First-principles data

As measured, B6La (Pm-3m) at ambient pressure has a highest zone-centre phonon of 1242 cm⁻¹ (A1g mode, Raman). cubic B$_6$La (space group Pm$\bar{3}$m, #221) (pressurized to 2.5 GPa) was studied in PBEsol (remark: without LO-TO splitting), where its highest optical phonon frequency at Γ equals 1317 cm-1. Within PET-OMat-S (machine-learned potential), rhombohedral AlAs$_2$In$_4$P$_3$ (space group R3m, #160) (remark: without LO-TO splitting) is found to have a highest optical phonon frequency at Γ of 361 cm-1. Within GFN1-xTB (tight binding), monoclinic Al$_8$As$_5$P$_3$ (space group Pm, #6) (remark: without LO-TO splitting) is found to have a highest optical phonon frequency at Γ of 417 cm-1. cubic Ir$_3$V (space group Pm$\bar{3}$m, #221) was studied in PBEsol (remark: without LO-TO splitting), where its highest optical phonon frequency at Γ equals 185 cm-1.